Calculated properties

PBEsol ΔSCF on r2SCAN+rVV10 geometries gives a surface Zr atom (bonded to 6 O, and to N of the adsorbate; 1.5 Å below the adsorbate-free surface's top heavy atom) beside intact adsorbed SiMe3(NMe2) on hydroxylated monoclinic ZrO2(-111), with 4.5 bridging OH per nm² (coverage 0.75 per nm²) (remark: its lab check passed, but had no case like this; its calibration, in a metal, may not carry over; a bond of the surface opens; less sure for a transition metal in a compound) an EB(Zr 3d5/2) (adsorbate-free surface E_vac = 0, calibrated to one experimental line) of 185.69 eV.
harmonic transition-state theory on optB88-vdW//rev-vdW-DF2 gives Pt(CH3)2* → Pt(CH2)(CH3)* + H* on Pt(111) (remark: the same calculation in rev-vdW-DF2 missed its lab check on barriers; a stray imaginary mode, so a lower structure may lie near) a log10 k_fwd (s⁻¹) at 200 °C of 6.3, a log10 k_fwd (s⁻¹) at 300 °C of 7.4, a log10 k_fwd (s⁻¹) at 400 °C of 8.1 and a log10 of the reverse rate constant in s⁻¹ at 300 °C, per site at unit coverages of 5.7.
ωB97M-V//PBE0-D3(BJ) predicts that the gas-phase reaction CuCp(PEt3) → CuCp + PEt3 (remark: this method missed its lab check; unsure, as CCSD(T) disagrees) has a ΔH_diss(298 K) of the bond of 216.7 kJ mol⁻¹, a ΔG_rxn at 298 K and 1 bar of 171 kJ mol⁻¹, a ΔG_rxn at 500 K and 1 bar of 138 kJ mol⁻¹ and a ΔG_rxn at 700 K and 1 bar of 104 kJ mol⁻¹.
r2SCAN meta-GGA predicts that an In atom (bonded to 5 O; 2.64 Å from the defect) at interstitial H (charge -1; as a hydroxyl; nearest metals Zn at 2.4 Å, In at 2.5 Å, In at 2.5 Å, In at 2.6 Å and Ga at 2.9 Å) in InGaZnO4 in a low-density amorphous state at 5.53 g/cm³ (remark: not checked against measurements; a learned potential made the glass; it may ionize in a larger cell; metals trap two of the electrons, and in HSE06 such forms are almost never as stable as charge +1; without the cell's charged background, about 0.2 eV higher per unit of positive charge; with the core hole its sign may differ) has an In 1s BE shift (initial state only) vs. mean In BE of the defect-free film of 0.23 eV and an In 1s binding energy shift in the initial-state approximation, relative to the same atom without the defect of 0.16 eV.
r2SCAN+rVV10 gives isolated Na atom on a suspended pristine 1T-HfSe2 monolayer (where it lands, in a periodic sheet of 48 atoms) (remark: the spin state depends on the k-mesh) a HOMO energy referenced to vacuum at the atom-bearing face of -4.25 eV and a lowest unoccupied level relative to vacuum on the atom side of -4.18 eV.
ωB97M-V/SMD//B3LYP-D4 with 12 explicit outer waters predicts that the aqueous equilibrium [Ru(SO4)(H2O)5]⁺ + SO4²⁻ ⇌ [Ru(SO4)2(H2O)4]⁻ + H2O (ligand, in any protonation state: sulfate) (remark: this method missed its lab check; the method's mean absolute error on like measurements is 1.8 log units; a structure keeps a stray imaginary mode) has a log₁₀ K_bind (25 °C) of 4.1 and a standard Gibbs energy of reaction (ΔrG°) at 25 °C of -23.2 kJ mol⁻¹.
r2SCAN with semicore states gives a Ga atom (bonded to 5 O at 1.87 to 2.00 Å) (the higher in coupling of 2 such) in amorphous In-Ga-Zn-O (In:Ga:Zn = 1:3:2) (defect-free, quenched sample 7) (remark: such values missed their lab check; a learned potential made the glass) a ⁷¹Ga quadrupole coupling C_Q (eQV_zz/h) of -8.0 MHz.
r2SCAN+rVV10 gives the 2-cation-layer brookite TiO2(210) slab in vacuum (indexed on a 9.2 × 5.4 × 5.1 Å cell, bare) (remark: not checked against measurements) a bond length averaged over cation layer 1 as counted from each of the two surfaces of 1.905 Å.
rev-vdW-DF2//r2SCAN+rVV10 predicts that adsorbed NH on TMS-capped α-cristobalite SiO2(101), 2.4 O-TMS/nm² and 2.4 OH/nm² (coverage 0.61 per nm², reacted: CH4N (with CH3 from the surface, on Si)) (remark: not checked against measurements; one of several forms of this termination; other products may be lower) has a reactive chemisorption energy, gas-phase reference (negative = exothermic) of -4.65 eV.
HSE06 on r2SCAN+rVV10 geometries gives Sn in place of Ti at the head-to-tail 90° domain wall on (101) in tetragonal PbTiO3 (charge 0, defect at (0.5, 0.5, 0.5) of the non-polar parent's cell, one defect per 89 Å² of wall) (remark: not checked against measurements) a defect binding energy at the domain wall, where positive values favor binding of 0.171 eV and an abs(ΔE) between the two domains of 0.001 eV.
optB88-vdW//rev-vdW-DF2 gives CHCHCHCHC* dissociation to CHCCHCHC* + H* on the (110) face of the γ phase of TiAl, Al-terminated (remark: not checked against measurements) an energy change of the surface reaction, each species adsorbed on its own of -0.18 eV.
harmonic transition-state theory on rev-vdW-DF2 predicts that decomposition of adsorbed CH3CH to adsorbed CH3 and adsorbed CH on the Mo(321) surface (remark: this method missed its lab check on barriers) has a log10 k_fwd (s⁻¹) at 200 °C of 4.9, a log10 k_fwd (s⁻¹) at 300 °C of 6.4, a log10 k_fwd (s⁻¹) at 400 °C of 7.4 and a log10 of the reverse rate constant in s⁻¹ at 300 °C, per site at unit coverages of -2.5.